Computed values

With PBE0-D3(BJ)//ωB97X-D3(BJ), we obtain for the gas-phase ion-pair formation e⁻ + Sn(SiMe3)Cl3 → SnCl3⁻ + SiMe3⁺ + e⁻ (remark: not checked against measurements) a thermodynamic energy threshold E_thr at 0 K of 5.30 eV.
With r2SCAN+rVV10, we obtain for the reaction MoO2Cl2 → MoO2Cl* + Cl* at a full inhibitor layer of pyridine (bound by pyridine → C5H4N* + H*; 3.8 per nm²), less one molecule per cell, on bare C54 TiSi2(001) surface (slab cell with a surface area of 1.57 nm²) (remark: not checked against measurements; other bonds change too; the slab has a lower form) a reaction energy from the separated reactants to the adsorbed products of -4.78 eV.
With r2SCAN+rVV10, we obtain for an O atom (in C3H9AlNO; bonded to C and Al; accepting 2 H bonds from N) of the adsorbed product of the step N-AlMe(OiPr)* + NH3 → N-Al(NH2)(OiPr)* + CH4 (earlier: AlMe2(OiPr) monomer binds at N-H and loses Me as CH4) on (10-10)-oriented AlN whose outermost Al atoms each carry one NH2 and whose outermost N atoms each carry one H (surface coverage 1.08 nm⁻²) (remark: the product may have lower forms) an interatomic distance between bonded O and C atoms of 1.41 Å, an interatomic distance between bonded O and Al atoms of 1.76 Å, a smallest hydrogen–acceptor separation in hydrogen bonds donated to this atom by nitrogen of 2.11 Å and a perpendicular height above the outermost heavy atom of the adsorbate-free substrate of 0.8 Å.
With rev-vdW-DF2, we obtain for a CH3O overlayer on the Si-terminated (011) face of PtSi (b < a < c axis setting) (lateral cell area: 1.58 nm²) (remark: not checked against measurements) an E_f/adsorbate (mean) at 0.6 per nm², gas references CH4, H2O and H2 of -0.47 eV, an E_f/adsorbate (mean) at 2.5 per nm², gas references CH4, H2O and H2 of -0.51 eV, an E_f/adsorbate (mean) at 3.8 per nm², gas references CH4, H2O and H2 of -0.51 eV and an E_f/adsorbate (mean) at 5.1 per nm², gas references CH4, H2O and H2 of -0.52 eV.